{"formula": "IrNb", "case": "slab model of the (001) surface, thickness ≈ 10 Å, Hf substituted for the outermost Nb", "xc": "rMS-RPBEl", "electronic DOS in a window of about ±0.2 eV centered on the Fermi energy [states/eV per atom]": 0.700}
{"formula": "La4Ni3CO7", "sg": "Immm", "case": "far pair", "xc": "OFR2", "remark": "doubtful", "total spin moment per cell [μB]": 2.357}
{"formula": "Al2C", "sg": "P-3m1", "case": "Sn substituting for Al, 1 in 18", "xc": "vdW-DF3-opt2", "electronic DOS in a window of about ±0.4 eV centered on the Fermi energy [states/eV per atom]": 0.143}
{"formula": "Cu2AgSbS4", "sg": "No. 121", "case": "Cu_i^{0}, vs. pure elements, 32 atoms/cell", "xc": "PBEsol", "E_f [eV]": 0.85}